Relaxed structures from a DFT study of a Ga vacancy near the interface of Si3N4 on the polar faces of Al0.25Ga0.75N

They can include metastable forms and reference structures, such as a clean host or a free molecule. Learned potentials proposed many of the starting structures, and made any amorphous part.

A periodic cell (Al20Ga54H21N146Si50, charge +4, net moment 1 μB), relaxed in r2SCAN:
291
Lattice="11.4786 0 0 -0.4415 11.4701 0 -0.3003 -0.2072 23.7841" pbc="T T T"
H 7.245 10.311 0.011
N 10.189 1.196 0.466
N 0.031 6.62 0.536
N 9.17 4.396 0.671
N 6.981 1.969 0.768
N 3.829 2.708 0.831
N 0.745 3.509 0.831
N 6.087 5.015 0.766
N 2.121 8.889 0.824
N 10.553 9.667 0.811
N 4.299 11.076 0.767
N 1.631 0.406 0.936
N 8.29 7.353 0.909
N 5.231 8.031 0.884
N 7.456 10.413 0.995
N 3.074 5.78 1.05
Ga 8.732 2.48 1.232
Al 0.388 1.656 1.343
Ga 10.116 7.85 1.322
Al 9.238 10.955 1.298
Ga 6.53 0.27 1.419
Ga 3.355 0.872 1.429
Ga 5.689 3.168 1.399
Ga 10.934 4.849 1.397
Ga 7.841 5.552 1.444
Ga 1.714 7.091 1.387
Al 0.824 10.18 1.4
Ga 2.537 3.984 1.485
Al 4.836 6.273 1.455
Ga 6.982 8.625 1.524
Ga 3.9 9.33 1.479
N 8.776 2.483 3.244
N 9.215 10.906 3.228
N 0.347 1.727 3.261
N 10.953 4.805 3.305
N 1.741 7.067 3.349
N 10.092 7.807 3.288
N 0.849 10.043 3.318
N 6.511 0.181 3.367
N 3.478 0.929 3.377
N 5.648 3.285 3.356
N 2.568 4.036 3.404
N 7.808 5.51 3.363
N 4.793 6.291 3.351
N 6.929 8.58 3.434
N 3.888 9.295 3.404
Ga 1.673 0.421 3.902
Ga 10.085 1.215 3.926
Ga 6.99 1.981 3.934
Ga 9.187 4.246 3.947
Ga 10.531 9.617 3.913
Ga 7.434 10.404 3.945
Ga 3.902 2.713 3.997
Ga 0.783 3.478 3.971
Al 6.075 5.011 3.969
Al 3.031 5.79 3.964
Ga -0.046 6.56 3.968
Ga 8.308 7.305 3.951
Al 5.199 8.055 4.002
Al 2.137 8.828 3.975
Ga 4.331 11.118 4.03
N 1.68 0.422 5.886
N 10.086 1.19 5.888
N 6.976 1.916 5.912
N 3.878 2.702 5.941
N 0.77 3.484 5.923
N 9.242 4.247 5.899
N 6.082 4.993 5.853
N 2.987 5.791 5.864
N -0.024 6.491 5.913
N 8.302 7.301 5.89
N 5.173 8.079 5.885
N 2.16 8.795 5.877
N 10.518 9.595 5.901
N 7.393 10.413 5.906
N 4.349 11.086 5.989
Ga 10.092 7.762 6.437
Al 6.525 0.173 6.53
Ga 8.749 2.452 6.521
Ga 5.653 3.211 6.539
Ga 2.554 3.996 6.54
Al 10.976 4.738 6.518
Ga 7.853 5.491 6.476
Ga 4.765 6.27 6.522
Al 1.713 7.043 6.494
Ga 6.957 8.601 6.478
Al 3.883 9.32 6.519
Ga 0.854 10.102 6.472
Ga 9.167 10.894 6.477
Ga 3.435 0.916 6.572
Ga 0.369 1.685 6.57
N 6.521 0.164 8.447
N 10.986 4.714 8.409
N 7.813 5.474 8.417
N 1.727 7.043 8.377
N 10.085 7.771 8.403
N 6.929 8.582 8.431
N 3.901 9.279 8.417
N 8.757 2.426 8.479
N 5.61 3.221 8.508
N 2.591 3.943 8.506
N 4.819 6.255 8.483
N 0.833 10.114 8.502
N 9.185 10.853 8.483
N 3.381 0.928 8.553
N 0.392 1.621 8.562
Ga 10.529 9.56 8.689
Ga 8.296 7.289 8.937
Ga 9.202 4.249 9.016
Al 6.096 4.97 9.05
Al 5.205 8.033 9.007
Ga 10.074 1.158 9.149
Ga 6.972 1.948 9.096
Al 3.874 2.687 9.107
Ga 3.011 5.752 9.094
Ga -0.029 6.519 9.061
Ga 2.143 8.788 9.112
Ga 7.403 10.357 9.079
Ga 4.291 11.081 9.066
Al 1.676 0.368 9.194
Ga 0.821 3.447 9.151
N 8.111 7.286 10.815
N 0.083 6.513 10.917
N 5.184 8.036 10.901
N 3.877 2.68 11.021
N 9.211 4.258 10.951
N 6.131 4.937 10.964
N 4.246 11.001 11.024
N 1.597 0.289 11.149
N 10.041 1.16 11.127
N 7.037 1.944 11.084
N 3 5.771 11.061
N 2.174 8.759 11.098
N 7.407 10.383 11.06
N 0.805 3.388 11.175
Ga 10.986 4.852 11.495
Ga 7.883 5.555 11.544
Ga 6.928 8.59 11.526
Ga 6.424 0.156 11.602
Al 8.782 2.55 11.605
Ga 5.649 3.174 11.617
Ga 4.802 6.223 11.556
Al 1.677 7.008 11.643
Al 3.93 9.221 11.596
Ga 3.437 0.892 11.733
Al 0.323 1.615 11.717
Ga 2.594 3.987 11.755
Ga 8.94 11.03 11.996
Ga 1.083 10.016 12.078
N 10.35 9.255 12.635
H 3.595 1.059 13.305
H 0.193 1.458 13.3
N 10.06 8.252 13.307
N 8.935 3.03 13.406
N 10.819 5.32 13.44
N 8.234 5.947 13.435
N 6.934 8.377 13.423
N 6.112 0.081 13.451
N 5.046 6.12 13.468
N 1.504 7.167 13.549
N 4.09 8.71 13.565
N 2.999 4.251 13.694
N 5.574 3.155 13.757
N 9.013 0.066 13.899
H 6.563 3.387 13.924
H 0.017 4.659 13.884
Si 9.197 4.663 13.937
Si 8.33 7.567 13.945
H 4.313 9.653 13.932
N 1.662 9.838 13.922
Si -0.066 6.878 14.091
Si 5.488 7.649 14.056
Si 4.616 4.676 14.246
H 0.439 2.72 14.27
Si 2.472 8.358 14.371
Si 5.639 1.4 14.484
H 9.329 11.065 14.459
Si 6.95 11.261 14.542
Si 8.832 1.823 14.618
N 0.532 3.476 14.963
N 7.264 1.462 15.198
Si 2.135 3.983 15.159
Si 0.943 10.65 15.168
N 1.545 0.86 15.386
N 10.706 10.687 15.543
N 9.207 4.401 15.598
N 8.537 8.011 15.621
N 4.665 0.547 15.782
N 10.111 1.9 15.787
N 3.321 2.84 15.767
N -0.367 6.899 15.81
N 5.733 7.693 15.761
N 6.578 10.233 15.805
Si 10.617 3.524 16.03
N 4.741 4.884 15.965
N 2.853 8.062 16.042
Si -0.092 0.856 16.15
Si 3.041 1.221 16.144
H 9.057 5.18 16.228
N 1.955 5.336 16.241
Si 7.064 8.66 16.291
Si 9.826 7.67 16.733
Si 4.423 7.973 16.78
N 1.319 10.069 16.787
Si 5.276 10.922 16.814
Si 4.586 3.418 16.885
H 6.46 2.136 16.954
Si 0.498 5.823 17.004
Si 3.452 5.464 17.061
Si -0.337 10.251 17.183
N 4.267 9.622 17.396
N -0.387 4.279 17.455
Si 2.537 9.197 17.489
N 5.715 2.414 17.6
H 6.826 6.074 17.662
N 2.609 1.408 17.787
N 10.313 8.968 17.794
N -0.118 0.371 17.868
N 9.408 6.49 17.892
N 6.87 0.169 18.039
N 3.486 4.052 18.045
N 4.091 6.742 17.967
N 7.124 8.801 17.997
H 1.958 0.71 18.127
N 0.611 6.807 18.425
H 8.746 2.188 18.546
Si 7.941 6.03 18.621
Si 7.392 10.402 18.741
Si 2.676 2.773 18.813
Si 10.078 3.927 18.913
Si 5.932 1.311 19.037
N 9.668 2.251 18.97
N 8.374 4.472 19.18
Si 10.572 6.557 19.207
N 2.128 8.873 19.201
Si 10.373 0.728 19.288
N 8.996 10.714 19.354
Si 10.117 9.334 19.51
Si 6.521 8.157 19.572
Si 4.294 6.317 19.695
N 4.994 -0.032 19.807
N 1.301 3.06 19.823
Si 1.612 7.301 19.802
N 10.951 5.027 19.924
N 3.833 2.336 19.971
N 5.429 4.932 20.015
N 2.572 5.889 20.119
N 7.511 6.884 20.081
N 4.913 7.957 20.129
N 6.419 2.517 20.238
N 9.901 7.8 20.16
N 6.655 9.784 20.166
N 2.154 0.351 20.34
Si 7.126 4.089 20.286
Si 1.73 10.095 20.438
Si 1.14 4.687 20.474
N -0.015 9.914 20.456
Si 3.784 0.768 20.644
Si 4.91 3.399 20.625
Si 4.795 9.764 20.659
Si 1.134 1.615 20.907
N 10.997 0.958 20.995
H -0.375 10.727 20.975
Si 8.7 7.393 21.319
N 0.708 7.39 21.416
H 0.175 8.26 21.382
N 3.146 9.905 21.525
Si 7.27 10.117 21.772
N 8.37 0.306 22
N 7.355 4.352 22.028
N 0.798 4.852 22.196
N 9.552 6.043 22.208
N 8.212 8.764 22.171
H 7.565 0.85 22.337
N 4.084 0.962 22.322
N 4.501 3.676 22.276
N 5.54 10.168 22.258
Si 9.808 1.267 22.371
N 1.676 2.313 22.39
N 10.12 3.053 22.371
H 5.47 6.154 22.409
Si -0.168 6.257 22.491
Si 8.963 4.417 22.684
Si 5.779 4.76 22.796
Si 4.056 10.844 22.804
Si 3.426 2.42 22.891
Si 0.37 3.358 22.887
H 4.973 7.891 23.648
H 1.886 8.668 23.585
H 10.194 9.436 23.571
H 7.934 7.293 23.68

A periodic cell (Al20Ga54H21N146Si50, charge +4, net moment 1 μB), relaxed in r2SCAN:
291
Lattice="11.4786 0 0 -0.4415 11.4701 0 -0.3003 -0.2072 23.7841" pbc="T T T"
H 7.266 10.317 0.017
N 10.187 1.199 0.473
N 0.03 6.627 0.54
N 9.169 4.403 0.676
N 6.981 1.976 0.777
N 3.827 2.714 0.829
N 0.741 3.517 0.834
N 6.085 5.023 0.766
N 2.119 8.896 0.837
N 10.552 9.674 0.822
N 4.298 11.079 0.769
N 1.629 0.411 0.947
N 8.29 7.362 0.914
N 5.233 8.04 0.891
N 7.459 10.42 1.003
N 3.072 5.791 1.06
Ga 8.733 2.488 1.234
Al 0.386 1.663 1.346
Ga 10.115 7.858 1.329
Al 9.239 10.962 1.311
Ga 6.53 0.274 1.42
Ga 3.355 0.878 1.429
Ga 5.687 3.178 1.398
Ga 10.933 4.86 1.401
Ga 7.84 5.562 1.445
Ga 1.708 7.099 1.4
Al 0.821 10.187 1.411
Ga 2.536 3.993 1.481
Al 4.835 6.282 1.459
Ga 6.983 8.633 1.533
Ga 3.9 9.336 1.487
N 8.778 2.5 3.249
N 9.216 10.915 3.243
N 0.348 1.741 3.265
N 10.951 4.827 3.315
N 10.089 7.822 3.298
N 0.844 10.054 3.331
N 6.515 0.189 3.37
N 3.479 0.941 3.378
N 5.649 3.303 3.357
N 2.568 4.052 3.402
N 7.807 5.529 3.367
N 4.793 6.307 3.359
N 1.733 7.082 3.366
N 6.931 8.592 3.443
N 3.887 9.306 3.413
Ga 1.673 0.432 3.903
Ga 10.084 1.229 3.93
Ga 6.989 1.993 3.927
Ga 10.529 9.625 3.935
Ga 3.902 2.727 3.991
Ga 0.782 3.496 3.966
Ga 9.182 4.266 3.951
Al 6.077 5.028 3.975
Al 3.029 5.806 3.965
Ga -0.056 6.583 3.991
Ga 8.309 7.322 3.965
Al 5.203 8.071 4.014
Al 2.135 8.845 3.986
Ga 7.435 10.413 3.96
Ga 4.333 11.131 4.031
N 1.682 0.433 5.887
N 10.086 1.209 5.89
N 6.975 1.931 5.903
N 3.879 2.723 5.933
N 0.769 3.51 5.919
N 9.235 4.279 5.908
N 6.089 5.018 5.862
N 2.983 5.816 5.866
N 8.305 7.325 5.907
N 5.183 8.101 5.9
N 2.159 8.818 5.89
N 10.515 9.602 5.932
N 7.398 10.42 5.925
N -0.042 6.528 5.952
N 4.352 11.104 5.988
Al 6.529 0.189 6.527
Ga 8.744 2.476 6.507
Ga 5.656 3.228 6.529
Ga 2.557 4.016 6.53
Al 10.972 4.758 6.512
Ga 7.853 5.533 6.504
Ga 4.764 6.293 6.522
Al 1.712 7.071 6.495
Ga 10.062 7.791 6.51
Ga 6.97 8.607 6.518
Al 3.887 9.341 6.523
Ga 0.846 10.119 6.497
Ga 9.172 10.913 6.494
Ga 3.44 0.935 6.564
Ga 0.375 1.705 6.556
N 6.529 0.183 8.439
N 10.989 4.742 8.409
N 1.719 7.072 8.387
N 3.903 9.301 8.419
N 3.397 0.957 8.538
N 0.409 1.655 8.538
N 8.751 2.467 8.457
N 5.615 3.242 8.494
N 2.6 3.97 8.496
N 7.806 5.52 8.45
N 4.812 6.283 8.482
N 10.026 7.802 8.537
N 6.941 8.585 8.481
N 0.829 10.139 8.527
N 9.191 10.891 8.489
Ga 10.522 9.603 8.786
Ga 9.194 4.279 9.003
Al 6.082 4.988 9.041
Ga -0.043 6.546 8.99
Al 5.2 8.058 9.023
Ga 10.083 1.215 9.114
Ga 6.973 1.968 9.085
Al 3.886 2.713 9.1
Ga 0.836 3.469 9.13
Ga 3.015 5.775 9.085
Ga 2.151 8.821 9.13
Ga 7.408 10.38 9.083
Ga 4.301 11.107 9.062
Al 1.697 0.408 9.19
Ga 8.225 7.29 9.197
N 9.196 4.348 10.935
N 6.131 4.971 10.942
N 0.215 6.43 10.879
N 5.215 8.056 10.911
N 3.903 2.724 11.01
N 7.461 10.362 11.046
N 4.272 11.027 11.01
N 1.66 0.376 11.124
N 10.059 1.3 11.059
N 7.047 1.955 11.066
N 2.99 5.793 11.05
N 2.198 8.796 11.107
N 0.831 3.434 11.152
Ga 10.977 4.794 11.528
Ga 7.864 5.706 11.465
Ga 4.809 6.246 11.549
Ga 7.027 8.521 11.495
Ga 6.467 0.138 11.589
Al 8.774 2.604 11.566
Ga 5.676 3.2 11.619
Al 3.962 9.255 11.605
Ga 3.474 0.931 11.716
Al 0.347 1.657 11.682
Al 1.769 7.066 11.704
Ga 2.617 4.005 11.764
Ga 9.044 11.124 11.861
Ga 1.06 10.094 12.033
N 10.544 9.778 12.057
N 9.756 8.956 12.659
H 3.682 1.1 13.293
H 0.204 1.491 13.262
N 6.118 0.037 13.428
N 8.955 2.997 13.37
N 10.803 5.3 13.425
N 8.132 5.845 13.393
N 10.02 7.928 13.42
N 6.969 8.281 13.392
N 5.004 6.111 13.457
N 1.49 7.169 13.561
N 4.095 8.71 13.56
N 5.58 3.149 13.743
N 2.99 4.233 13.691
N 9.025 0.069 13.828
H 6.562 3.388 13.936
H -0.018 4.629 13.886
Si 9.162 4.62 13.895
H 4.324 9.648 13.937
N 1.659 9.846 13.899
Si 8.336 7.437 13.99
Si 5.488 7.628 14.037
Si -0.094 6.872 14.098
Si 4.605 4.66 14.235
H 0.433 2.716 14.264
Si 5.639 1.368 14.448
Si 2.463 8.374 14.367
H 9.342 11.051 14.361
Si 6.973 11.235 14.505
Si 8.843 1.786 14.574
N 0.521 3.474 14.956
N 7.269 1.437 15.157
Si 2.127 3.973 15.153
Si 0.931 10.64 15.15
N 1.536 0.851 15.376
N 10.695 10.674 15.528
N 9.195 4.391 15.564
N 5.714 7.682 15.743
N 8.488 7.912 15.662
N 4.667 0.533 15.761
N 10.104 1.888 15.766
N 3.309 2.827 15.775
N -0.374 6.862 15.821
N 6.597 10.211 15.783
Si 10.598 3.514 16.016
N 4.737 4.865 15.955
N 2.838 8.057 16.035
Si -0.105 0.841 16.137
Si 3.038 1.202 16.133
H 9.022 5.166 16.191
N 1.952 5.319 16.245
Si 7.05 8.628 16.294
Si 9.813 7.634 16.739
Si 4.409 7.964 16.766
N 1.308 10.06 16.775
Si 5.285 10.908 16.788
H 6.456 2.112 16.939
Si 4.588 3.401 16.877
Si 0.491 5.804 17.005
Si 3.451 5.449 17.056
Si -0.35 10.233 17.166
N 11.074 4.261 17.448
N 4.263 9.616 17.378
Si 2.53 9.195 17.477
N 5.717 2.396 17.589
H 6.824 6.063 17.669
N 2.609 1.388 17.781
N 10.302 8.95 17.784
N -0.13 0.355 17.857
N 9.409 6.467 17.912
N 6.868 0.153 18.027
N 3.49 4.036 18.041
N 4.09 6.731 17.958
N 7.102 8.79 17.999
H 1.938 0.702 18.108
N 0.607 6.79 18.429
H 8.751 2.171 18.514
Si 7.938 6.016 18.631
Si 7.385 10.387 18.736
Si 2.672 2.757 18.808
Si 10.071 3.913 18.909
Si 5.934 1.295 19.027
N 9.659 2.236 18.968
N 8.368 4.456 19.185
Si 10.57 6.542 19.218
N 2.127 8.867 19.192
Si 10.367 0.713 19.28
N 8.989 10.699 19.351
Si 10.114 9.321 19.499
Si 6.514 8.148 19.573
Si 4.29 6.309 19.688
N 4.992 -0.04 19.805
N 1.298 3.05 19.818
Si 1.611 7.293 19.794
N 10.947 5.008 19.926
N 3.823 2.329 19.973
N 5.426 4.923 20.011
N 2.571 5.88 20.116
N 7.507 6.877 20.087
N 4.905 7.948 20.128
N 6.411 2.504 20.233
N 9.9 7.792 20.165
N 6.65 9.776 20.167
N 2.15 0.344 20.339
Si 7.123 4.072 20.287
N -0.017 9.907 20.444
Si 1.726 10.088 20.43
Si 1.138 4.677 20.471
Si 3.782 0.76 20.642
Si 4.905 3.391 20.621
Si 4.791 9.756 20.658
Si 1.129 1.608 20.904
N 10.992 0.952 20.992
H -0.38 10.716 20.967
Si 8.696 7.389 21.322
N 0.707 7.385 21.412
H 0.173 8.255 21.375
N 3.142 9.9 21.523
Si 7.266 10.11 21.772
N 8.368 0.299 22.004
N 7.352 4.342 22.029
N 0.796 4.849 22.196
N 9.551 6.04 22.211
N 8.207 8.758 22.177
H 7.562 0.845 22.335
N 4.08 0.958 22.322
N 4.5 3.672 22.274
N 5.536 10.161 22.259
Si 9.806 1.263 22.369
N 1.669 2.308 22.39
N 10.116 3.049 22.375
H 5.468 6.152 22.402
Si -0.168 6.256 22.491
Si 8.961 4.414 22.685
Si 5.776 4.759 22.793
Si 4.053 10.84 22.803
Si 3.422 2.418 22.888
Si 0.366 3.356 22.888
H 1.881 8.675 23.598
H 10.194 9.445 23.581
H 7.936 7.31 23.686
H 4.976 7.903 23.655

A periodic cell (Al20Ga54H21N146Si50, net moment 1 μB), relaxed in r2SCAN:
291
Lattice="11.4786 0 0 -0.4415 11.4701 0 -0.3003 -0.2072 23.7841" pbc="T T T"
H 7.271 10.316 0.017
N 10.197 1.2 0.473
N 0.042 6.631 0.538
N 9.174 4.408 0.678
N 6.99 1.979 0.78
N 3.832 2.714 0.835
N 0.75 3.521 0.837
N 6.091 5.026 0.768
N 2.125 8.897 0.837
N 10.562 9.68 0.817
N 4.304 11.079 0.775
N 1.635 0.415 0.94
N 3.101 5.804 0.939
N 8.303 7.37 0.916
N 5.243 8.042 0.907
N 7.468 10.421 1.002
Ga 8.741 2.496 1.241
Ga 10.14 7.857 1.329
Al 9.249 10.967 1.311
Ga 6.536 0.277 1.423
Ga 3.358 0.893 1.437
Al 0.405 1.677 1.353
Ga 5.688 3.187 1.397
Ga 10.952 4.871 1.398
Ga 7.835 5.571 1.445
Al 4.762 6.268 1.448
Ga 1.792 7.047 1.373
Al 0.839 10.187 1.41
Ga 2.579 4.097 1.456
Ga 6.986 8.631 1.541
Ga 3.901 9.33 1.493
N 8.789 2.508 3.249
N 9.227 10.933 3.229
N 0.357 1.749 3.269
N 10.964 4.841 3.308
N 10.102 7.838 3.289
N 0.859 10.072 3.321
N 6.526 0.202 3.37
N 3.488 0.95 3.384
N 5.66 3.316 3.355
N 2.575 4.053 3.402
N 7.823 5.543 3.367
N 4.822 6.325 3.369
N 1.735 7.109 3.369
N 6.947 8.609 3.45
N 3.895 9.317 3.418
Ga 1.681 0.439 3.924
Ga 10.097 1.236 3.943
Ga 6.996 2.009 3.931
Ga 9.201 4.28 3.947
Al 3.04 5.825 3.926
Ga 10.546 9.644 3.93
Ga 3.9 2.749 3.989
Ga 0.804 3.512 3.965
Al 6.084 5.052 3.971
Ga -0.034 6.604 3.99
Ga 8.332 7.338 3.976
Al 5.213 8.074 4.012
Al 2.134 8.853 3.996
Ga 7.455 10.431 3.969
Ga 4.342 11.139 4.035
N 2.996 5.837 5.849
N 1.688 0.45 5.897
N 10.095 1.216 5.897
N 6.984 1.95 5.901
N 3.89 2.743 5.931
N 0.773 3.534 5.918
N 9.251 4.289 5.893
N 6.1 5.035 5.855
N -0.033 6.55 5.939
N 8.335 7.352 5.913
N 5.188 8.123 5.891
N 2.16 8.848 5.897
N 10.534 9.642 5.883
N 7.422 10.451 5.921
N 4.367 11.122 5.986
Al 6.545 0.206 6.534
Ga 8.759 2.489 6.513
Ga 5.664 3.251 6.533
Ga 2.564 4.046 6.529
Al 10.98 4.792 6.521
Ga 7.871 5.544 6.487
Ga 4.771 6.313 6.52
Al 1.719 7.089 6.495
Ga 10.116 7.864 6.534
Ga 6.974 8.639 6.499
Al 3.889 9.358 6.527
Ga 3.448 0.956 6.566
Ga 0.382 1.731 6.565
Ga 0.825 10.135 6.561
Ga 9.212 10.905 6.552
N 6.534 0.207 8.439
N 10.986 4.772 8.407
N 7.824 5.534 8.418
N 1.727 7.092 8.376
N 6.944 8.623 8.442
N 3.919 9.321 8.418
N 3.413 0.989 8.53
N 0.413 1.688 8.536
N 8.753 2.486 8.454
N 5.624 3.273 8.491
N 2.604 4 8.489
N 4.828 6.308 8.478
N 10.107 7.893 8.482
N 0.831 10.172 8.539
N 9.216 10.894 8.508
Ga 9.201 4.3 9.022
Al 6.104 5.022 9.048
Ga 8.325 7.345 8.981
Al 5.224 8.083 9.03
Ga 10.084 1.222 9.115
Ga 6.977 1.991 9.092
Al 3.889 2.748 9.104
Ga 0.833 3.51 9.146
Ga 3.014 5.812 9.099
Ga -0.04 6.586 9.061
Ga 2.148 8.844 9.121
Ga 7.429 10.402 9.087
Ga 4.304 11.125 9.067
Al 1.708 0.437 9.177
Ga 10.547 9.646 9.223
N 9.191 4.3 10.946
N 6.118 4.975 10.944
N 0.087 6.526 10.918
N 8.118 7.306 10.852
N 5.207 8.088 10.919
N 3.892 2.752 11.004
N 2.989 5.837 11.044
N 4.258 11.044 11.011
N 1.685 0.439 11.106
N 10.057 1.305 11.06
N 7.033 1.977 11.067
N 0.817 3.463 11.146
N 2.184 8.801 11.091
N 7.426 10.422 11.055
N 10.61 9.975 11.23
Ga 10.965 4.873 11.516
Ga 6.451 0.173 11.591
Al 8.778 2.585 11.58
Ga 5.654 3.215 11.629
Ga 7.856 5.575 11.578
Ga 4.795 6.267 11.558
Ga 6.968 8.63 11.583
Al 3.926 9.263 11.61
Ga 3.472 0.965 11.714
Al 0.346 1.691 11.666
Al 1.662 7.062 11.678
Ga 2.594 4.059 11.777
Ga 9.085 11.067 11.811
Ga 0.981 10.096 11.921
H 0.204 1.481 13.243
H 3.727 1.126 13.296
N 6.09 0.019 13.426
N 8.934 2.966 13.389
N 10.79 5.229 13.446
N 8.105 5.803 13.475
N 5.028 6.111 13.458
N 9.997 7.891 13.499
N 6.968 8.306 13.457
N 1.419 7.15 13.557
N 4.062 8.695 13.565
N 5.571 3.145 13.726
N 2.957 4.282 13.655
N 9.015 0.015 13.815
N 1.586 9.831 13.836
H 6.547 3.388 13.936
H -0.007 4.575 13.869
Si 9.162 4.588 13.933
Si 8.389 7.444 13.971
Si 5.488 7.623 14.049
H 4.268 9.63 13.957
Si -0.196 6.858 14.079
Si 4.557 4.661 14.211
H 0.439 2.664 14.281
Si 2.395 8.34 14.328
Si 5.59 1.353 14.448
H 9.318 10.992 14.365
Si 6.948 11.204 14.492
Si 8.829 1.747 14.575
N 0.549 3.404 14.989
N 7.251 1.403 15.149
Si 2.174 3.907 15.114
Si 0.902 10.614 15.119
N 1.524 0.817 15.379
N 10.673 10.654 15.533
N 9.202 4.338 15.6
N 3.369 2.746 15.709
N 8.487 7.901 15.682
N 4.653 0.47 15.775
N 10.093 1.85 15.77
N -0.373 6.818 15.849
N 5.699 7.663 15.761
N 6.585 10.194 15.791
N 4.711 4.843 15.944
Si 10.618 3.472 16.021
N 2.815 8.051 16.017
Si -0.104 0.819 16.135
Si 3.021 1.187 16.148
H 9.054 5.132 16.21
N 1.953 5.262 16.241
Si 7.043 8.609 16.287
Si 9.816 7.601 16.735
Si 4.539 3.353 16.84
Si 4.381 7.936 16.758
N 1.289 10.033 16.758
Si 5.266 10.875 16.785
H 6.424 2.076 16.926
Si 0.504 5.77 16.992
Si 3.445 5.402 17.052
Si -0.363 10.21 17.157
N 4.25 9.583 17.394
N 11.076 4.224 17.46
Si 2.513 9.171 17.457
N 5.697 2.375 17.583
H 6.812 6.053 17.682
N 2.593 1.361 17.794
N 10.302 8.927 17.792
N -0.146 0.327 17.86
N 9.398 6.447 17.924
N 6.856 0.131 18.034
N 4.06 6.706 17.955
N 7.094 8.775 18.003
N 3.492 4.013 18.055
H 2.038 0.624 18.201
N 0.608 6.758 18.434
H 8.747 2.148 18.504
Si 7.93 6 18.638
Si 7.375 10.369 18.735
Si 2.67 2.743 18.795
Si 10.064 3.895 18.901
Si 5.919 1.287 19.012
N 9.645 2.215 18.977
N 8.356 4.438 19.189
Si 10.568 6.52 19.213
N 2.11 8.854 19.192
Si 10.362 0.694 19.278
N 8.98 10.679 19.361
Si 10.111 9.302 19.496
Si 6.504 8.132 19.568
Si 4.275 6.283 19.677
N 4.98 -0.053 19.811
N 1.292 3.034 19.822
Si 1.604 7.273 19.794
N 10.929 4.988 19.926
N 3.808 2.313 19.985
N 5.425 4.911 20.02
N 2.563 5.866 20.128
N 7.501 6.867 20.093
N 4.897 7.93 20.124
N 6.402 2.487 20.23
N 9.901 7.774 20.165
N 6.641 9.76 20.17
Si 7.111 4.057 20.291
N 2.142 0.324 20.365
Si 1.719 10.069 20.437
Si 1.123 4.66 20.468
N -0.027 9.894 20.452
Si 4.895 3.378 20.614
Si 3.775 0.75 20.652
Si 4.783 9.743 20.657
Si 1.127 1.602 20.909
N 10.987 0.941 20.997
H -0.387 10.708 20.967
Si 8.697 7.376 21.319
N 0.705 7.374 21.415
H 0.163 8.237 21.374
N 3.14 9.882 21.53
Si 7.262 10.098 21.771
N 8.367 0.287 22.012
N 7.349 4.33 22.032
N 0.772 4.832 22.181
N 9.547 6.034 22.214
N 8.209 8.75 22.171
N 4.073 0.946 22.331
N 4.509 3.652 22.271
N 5.532 10.153 22.26
H 7.564 0.83 22.352
Si 9.807 1.26 22.375
N 1.668 2.301 22.395
N 10.108 3.04 22.377
H 5.473 6.146 22.397
Si -0.162 6.246 22.501
Si 8.958 4.409 22.688
Si 5.766 4.755 22.799
Si 4.051 10.831 22.811
Si 3.424 2.416 22.898
Si 0.37 3.353 22.897
H 1.9 8.67 23.6
H 10.209 9.449 23.576
H 7.945 7.319 23.688
H 4.972 7.893 23.671
